Calculated properties

With WC, we obtain for an As atom occupying a N lattice site (next to 1 Al and 3 In) in InAlN2 (space group R3m, No. 160) (1 in 16) (remark: doubtful: it includes the strain energy of another functional's geometry) a substitution energy E_sub of 4.09 eV. Calculations on a Mo atom occupying a W lattice site in WTi2SiC4 (space group P3m1, No. 156) (1 in 4) with DFT (r2SCAN) yield a substitution energy E_sub of -0.11 eV. With PET-OMat-S (machine-learned potential), we obtain for an Ag atom occupying a Pd lattice site in La2Pd2O5 (space group P4_2/m, No. 84) (1 in 8) a substitution energy E_sub of 1.10 eV. With DFT (r2SCAN), we obtain for Cd substituting for Ru in Ru2Al3 (space group I4/mmm) (1 in 10) a substitution energy E_sub of 2.52 eV. Calculations on a W atom occupying a Ti lattice site (14-fold site) in Ti2Pt2Cu2InAl (space group P-4m2, No. 115) (1 in 8) with DFT (PBEsol) yield a substitution energy E_sub of 2.49 eV. Calculations on a Ge atom occupying a Sb lattice site (site 1 of 2) in In6NPSb4 (space group Pmm2, No. 25) (1 in 8) with hybrid DFT (HSE06) yield a substitution energy E_sub of 0.93 eV. Calculations on a B atom occupying an Al lattice site in Ga3AlN2P2 (space group Amm2, No. 38) (1 in 4) with DFT (PBEsol) yield a substitution energy E_sub of 1.99 eV. Calculations on Mo at a substitutional site in Rh (1 in 27) with DFT (LDA) (remark: doubtful: it includes the strain energy of another functional's geometry) yield a substitution energy E_sub of -1.27 eV. Calculations on Ga substituting for Si in PtSi2 (space group Pnnm) (1 in 16) with DFT (r2SCAN) yield a substitution energy E_sub of 0.15 eV. Calculations on V substituting for Zr (13-fold site) in Zr3AgZn2 (space group P4/mmm) (1 in 12) with DFT (r2SCAN) (remark: doubtful: it includes the strain energy of another functional's geometry) yield a substitution energy E_sub of 0.82 eV. With SevenNet-l3i5 (machine-learned potential), we obtain for a Nb atom occupying a Zr lattice site (site 1 of 2) in ZrNiSi (space group Imm2, No. 44) (1 in 8) a substitution energy E_sub of 0.64 eV. With MACE-MPA-0 (machine-learned potential), we obtain for a Ba atom occupying a Sr lattice site in SrIrRh2Ga4 (space group R-3m, No. 166) (1 in 4) a substitution energy E_sub of 0.18 eV. With hybrid DFT (HSE06), we obtain for a S atom occupying a Se lattice site in Pd2Se3 (space group R-3c, No. 167) (1 in 24) (remark: doubtful: it includes the strain energy of another functional's geometry) a substitution energy E_sub of 0.25 eV. With PET-OMat-S (machine-learned potential), we obtain for a Sn atom occupying an Al lattice site in Sc9ZrAl2 (space group P4/mmm, No. 123) (1 in 4) a substitution energy E_sub of -0.87 eV. Calculations on Ti substituting for Nb in NbSn5 (space group Pmma) (1 in 4) with r2SCAN+SOC (remark: doubtful: it includes the strain energy of another functional's geometry) yield a substitution energy E_sub of -0.46 eV. With TM, we obtain for Al substituting for Si in a sheet of SiTe2 (1 in 8) (remark: doubtful: it includes the strain energy of another functional's geometry) a substitution energy E_sub of -0.23 eV. Calculations on an Er atom occupying a Sn lattice site in 4H-SnS2 (1 in 8) with rVV10 yield a substitution energy E_sub of -2.61 eV. Calculations on Hf substituting for Ti in MgTi3N (space group R-3m) (1 in 21) with PET-OMAD-S (machine-learned potential) yield a substitution energy E_sub of 0.23 eV. Calculations on In substituting for Ge in chalcopyrite CdGeAs2 (space group I-42d) (1 in 8) with DFT (LDA) (remark: doubtful: it includes the strain energy of another functional's geometry) yield a substitution energy E_sub of 0.32 eV. With PET-OMat-S (machine-learned potential), we obtain for a Ga atom occupying a Ge lattice site (4-fold site) in Ca2Pd4SnGe3 (space group C222, No. 21) (1 in 9) a substitution energy E_sub of -0.26 eV. With SevenNet-0 (machine-learned potential), we obtain for a Li atom occupying a Mg lattice site in MgNi2In (space group P4/mmm, No. 123) (1 in 8) a substitution energy E_sub of 0.28 eV. Calculations on a Br atom occupying an O lattice site in beta-PbO2 (space group P4_2/mnm, No. 136) (1 in 16) with SevenNet-0 (machine-learned potential) yield a substitution energy E_sub of 1.44 eV. With DFT (PBEsol), we obtain for a Hf atom occupying a Zr lattice site (site 1 of 2) in Zr3Ti2N5 (space group C2/m, No. 12) (1 in 15) (remark: doubtful: two programs disagree under PBEsol) a substitution energy E_sub of 0.00 eV. With hybrid DFT (HSE06), we obtain for a Cd atom occupying a Nb lattice site (5-fold site) in Ba2Nb5O9 (space group P4/mmm, No. 123) (1 in 10) a substitution energy E_sub of 3.15 eV.